CaGa$_{4}$ intermetallic (C2/m); DFT-PBE; ΔH$_{f}$: -0.36 eV atom⁻¹
KAgTe (P4/nmm), (100) surface, 11.8 Å film; PBE+D3(BJ) (remark: doubtful: it includes the strain energy of another functional's geometry); specific surface energy: 0.49 J m⁻²
copper tin oxide CuSnO$_{2}$ (P4mm), 2D sheet, 1 monolayer; PBE+D3(BJ); WF: 5.08 eV
W$_{2}$Mo$_{2}$S$_{7}$Te (P3m1); optB88-vdW; theoretical HOMO-LUMO energy gap ΔE$_{HL}$: 0.084 eV
NiAl$_{2}$ intermetallic (I4/mmm), Zn on the Al site, on 1 of 18 sublattice sites; DFT-PBEsol; cell parameter a: 3.117 Å; c lattice constant: 8.052 Å; ⟨d$_{NN}$⟩ (dopant site, 10-fold coordination): 2.622 Å; ΔV$_{atom}$/V$_{atom}$: -0.654 %
Be$_{9}$Mg$_{2}$Ga intermetallic (P$\bar{6}$2m); DFT-PBEsol; crystal density: 2.490 g/cm3; mean NN distance: 2.293 Å; cell parameter a: 4.350 Å; c lattice constant: 8.118 Å; mean Mg–neighbor distance (12 nearest neighbors): 2.644 Å; mean Ga–neighbor distance (12 nearest neighbors): 2.628 Å
HfTiN2 (C2/m), (010) surface, 4.6 Å film; DFT (LDA); near-Fermi-level density of states (DOS, window half-width ≈ 0.2 eV): 0.621 states/eV per atom
vanadium tantalum carbide VTaC$_{2}$ (P4/mmm); WC; near-Fermi-level density of states (DOS, window half-width ≈ 0.2 eV): 0.494 states/eV per atom; avg. Fermi velocity v$_{F}$: 5.274 10⁵ m/s
lithium nitride hydride (I4$_{1}$/a), (001) slab, thickness t = 4.9 Å; DFT-r2SCAN; specific surface energy: 0.84 J m⁻²
strontium zirconium titanium oxide Sr$_{2}$ZrTiO$_{6}$ (P4/mmm); PBE+rVV10L; theoretical band gap E$_{g}$: 2.43 eV
Si$_{2}$GeO$_{6}$ (C222); DFT-PBEsol; cell parameter a: 5.143 Å; lattice constant b: 9.047 Å; c lattice constant: 5.670 Å; crystal density: 2.830 g/cm3; mean NN distance: 1.630 Å; mean Si–neighbor distance (4 nearest neighbors): 1.618 Å
CaAg intermetallic (Cmcm), (010) slab, thickness t = 5.7 Å; DFT-PBE; mean NN distance: 3.008 Å; distance between the top and bottom atomic planes of the slab: 3.079 Å; smallest interatomic separation: 2.863 Å
indium monosulfide (P6$_{3}$/mmc), 2D sheet, 3-layer; PBE+D3(BJ)+SOC; E$_{vac}$ − E$_{VBM}$: 5.99 eV
lithium aluminum tantalum oxide Li$_{4}$AlTaO$_{6}$ (Amm2), neutral missing Li atom (5-fold site), 36-atom supercell; DFT-PBEsol; total spin moment per cell: 0.999 μB; maximum site-projected spin moment: 0.189 μB
HfZr2N3 (P-3m1), neutral N interstitial, 24-atom cell, from the pure elements; AM05 (remark: doubtful: it includes the strain energy of another functional's geometry); E$_{f}$: 2.78 eV
Mg$_{3}$Zn$_{2}$CdS$_{3}$Se$_{3}$ (P31m); PBEsol+D3(BJ); theoretical band gap E$_{g}$: 1.73 eV